Simulation summary

1. CsAu3S2 in P-3m1, gap: HSE06, wavelength: 1550, thickness: 500: r²SCAN+rVV10 with independent particles and HSE06's gap, where absorption reaches 1 per μm (remark: by direct transitions alone, 0.09 eV above the indirect gap) optical absorption edge taken at α = 1 μm⁻¹ 2.71 eV
2. InAgRb<sub>2</sub>Cl<sub>6</sub> double perovskite in #225, gap: HSE06, wavelength: 589, thickness: 500: r²SCAN+rVV10 with independent particles and HSE06's gap, where absorption reaches 1 per μm optical absorption edge taken at α = 1 μm⁻¹ 3.07 eV
3. Pb<sub>2</sub>O<sub>3</sub> in #167, gap: HSE06, wavelength: 589, thickness: 500: r²SCAN with independent particles and HSE06's gap, where absorption reaches 1 per μm (remark: by direct transitions alone, 0.30 eV above the indirect gap) optical absorption edge taken at α = 1 μm⁻¹ 3.05 eV
4. LuLi<sub>6</sub>Sb<sub>3</sub> in #166, gap: HSE06, wavelength: 589, thickness: 500: r²SCAN+rVV10 with independent particles and HSE06's gap, where absorption reaches 1 per μm (remark: by direct transitions alone, 0.99 eV above the indirect gap) optical absorption edge taken at α = 1 μm⁻¹ 1.49 eV